Computed values

| Formula | Symmetry | Case | Functional | Average nearest-neighbor distance [Å] | Average Pb-site bond length (first coordination sphere) [Å] |
|---|---|---|---|---|---|
| Li6Pb5Al | P3m1 | on the lattice of Li6In5Al | DFT-PBE | 2.849 | 3.095 |